Task: estimate the DFT (r2SCAN) result for hexagonal CaGa2 (P63/mmc).
Answer: worst-axis ρ0λ 131 ×10⁻¹⁶ Ω m²

Q: What does r2SCAN+rVV10 give for monoclinic CaN2F2 (C2/m)?
A: The average partial charge on calcium by Bader partitioning is 1.68 e, the average partial charge on nitrogen by Bader partitioning is 0.00 e and the average partial charge on fluorine by Bader partitioning is -0.84 e.

Q: What does DFT (r2SCAN) give for orthorhombic HfIr2Al3 (Pmc21)?
A: The density of states at the Fermi level is 0.32 per eV per atom.

Q: What does DFT (r2SCAN) give for monoclinic K3NpO4(OH)2·2H2O (P21/c)?
A: The elastic tensor component C11 is 50.1 GPa, the elastic tensor component C12 is 19.0 GPa, the elastic tensor component C13 is 28.1 GPa, the elastic tensor component C22 is 57.6 GPa, the elastic tensor component C23 is 20.4 GPa and the elastic tensor component C33 is 68.4 GPa.

Q: What does r2SCAN+rVV10 give for orthorhombic Pd2Se3 (Cmcm)?
A: The effective mass of electrons in the layer plane is 0.45 m_e, the density of states effective mass for electrons is 1.7 m_e, the conduction-band effective DOS at 300 K is 5.6e+19 cm^-3, the energy difference between the first and second conduction bands is 0.00 eV, the mh* is 0.67 m_e and the in-plane hole mass is 0.49 m_e.

Task: estimate the DFT (r2SCAN) result for tetragonal Ti2SiSb3 (P-4m2).
Answer: shortest Si–Sb bond length 2.69 angstrom, shortest Ti–Sb bond length 2.81 angstrom and shortest Ti–Si bond length 2.81 angstrom

Q: What does DFT (r2SCAN) give for monoclinic AuSb (Cm)?
A: The volume is 23 Å³/atom.

Q: What does DFT (r2SCAN) give for the 119Sn Mössbauer spectrum of hexagonal HfNbSnC (P63mc)?
A: The δIS (Sn, rel. to CaSnO3 or SnO2) is 1.97 mm/s, the quadrupolar splitting for Sn is 2.19 mm/s, the Sn-site Vzz is -26.4 ×10²¹ V/m² and the η of the EFG at Sn is 0.00.

Q: What does DFT (r2SCAN) give for HfZrNbAu (P4mm)?
A: The N(EF) including spin-orbit coupling is 0.91 per eV per atom.

Task: estimate the DFT (r2SCAN) result for Ta3ZnC2 (P63/mmc).
Answer: Ta 5d PDOS per atom integrated over occupied states 4.0, occupied Ta 5d band center relative to the Fermi level -3.76 eV, Zn 3d PDOS per atom integrated over occupied states 9.9, occupied Zn 3d band center relative to the Fermi level -6.86 eV, C 2p PDOS per atom integrated over occupied states 3.3 and occupied C 2p band center relative to the Fermi level -5.18 eV

Q: What does DFT (r2SCAN) give for CaFe2Al9 (P6/mmm)?
A: The bare conduction-electron plasma energy Ep is 2.59 eV, the lowest unscreened intraband plasma energy over electric-field directions is 2.34 eV, the lowest-energy plasmon is 15.53 eV, the total solar absorptance of an opaque surface is 45 %, the VLT (10 nm film) is 13 % and the energy width ΔE of the hyperbolic window is 0.00 eV.

Task: estimate the r2SCAN+rVV10 result for orthorhombic NaNpCl4 (Imma).
Answer: volume 31 Å³/atom

Q: What does DFT (r2SCAN) give for orthorhombic TaNb6Ir (Cmmm)?
A: The Ta 5d PDOS per atom integrated over occupied states is 4.0, the occupied Ta 5d band center relative to the Fermi level is -1.74 eV, the Nb 4d PDOS per atom integrated over occupied states is 4.2, the occupied Nb 4d band center relative to the Fermi level is -1.93 eV, the Ir 5d PDOS per atom integrated over occupied states is 7.8 and the occupied Ir 5d band center relative to the Fermi level is -3.50 eV.

Q: What does DFT (r2SCAN) give for rhombohedral YWN3 (R3c)?
A: The E_coh (SOC) is 6.38 eV atom⁻¹.

Task: estimate the DFT (r2SCAN) result for tetragonal LaAu8Zn4 (I4/mmm).
Answer: average interband ε₂ between 800 and 2500 nm 55

Q: What does DFT (r2SCAN) give for HfTiRh2 (P4/mmm)?
A: The free-carrier plasma frequency is 5.68 eV, the vF,rms is 4.10 ×10⁵ m/s, the product of resistivity and mean free path is 6.89 ×10⁻¹⁶ Ω m², the minimum unscreened plasma frequency is 5.10 eV, the largest principal plasma frequency is 6.70 eV and the best-axis ρλ is 5.10 ×10⁻¹⁶ Ω m².

Q: What does hybrid DFT (HSE06) give for monoclinic Ca3ThZr2N6 (C2/m)?
A: The theoretical smallest direct band-gap energy Eg,dir is 1.94 eV, the theoretical band gap including spin-orbit coupling is 1.75 eV and the theoretical SOC-corrected minimum direct gap is 1.82 eV.

Q: What does DFT (r2SCAN) give for Sr2Pd3AuSn4 (P-4m2)?
A: The volume is 24 Å³/atom.

Q: What does DFT (r2SCAN) give for tetragonal Mg6AuZn (I4/mmm)?
A: The bare conduction-electron plasma energy Ep is 7.43 eV, the lowest unscreened intraband plasma energy over electric-field directions is 7.19 eV, the lowest-energy plasmon is 10.97 eV, the plasmonic figure of merit −ε′/ε″ at 633 nm is 2.1, the total solar absorptance of an opaque surface is 14 % and the VLT (10 nm film) is 21 %.

Task: estimate the DFT (r2SCAN) result for tetragonal Rh3InAl2 (P4/mmm).
Answer: worst-axis ρ0λ 17.9 ×10⁻¹⁶ Ω m²

Q: What does r2SCAN+rVV10 give for triclinic VP2S6 (P1)?
A: The elastic tensor component C44 is 7.7 GPa, the elastic tensor component C55 is 8.3 GPa, the elastic tensor component C66 is 31.4 GPa, the elastic tensor component C14 is -0.2 GPa, the elastic tensor component C15 is 3.2 GPa and the elastic tensor component C16 is 0.0 GPa.

Task: estimate the DFT (r2SCAN) result for orthorhombic Cu4AlSi (Cmcm).
Answer: minimum Cu–Cu interatomic distance 2.46 angstrom, shortest Cu–Al bond length 2.47 angstrom and shortest Cu–Si bond length 2.48 angstrom

Task: estimate the DFT (r2SCAN) result for ZnC2O4 (P21/c).
Answer: theoretical rate of change of the minimum vertical gap with the natural logarithm of volume -0.45 eV and hydrostatic bulk modulus 40.0 GPa

Q: What does DFT (r2SCAN) give for tetragonal La2Pt4GeP3 (P-4m2)?
A: The density of states at the Fermi level is 0.35 per eV per atom.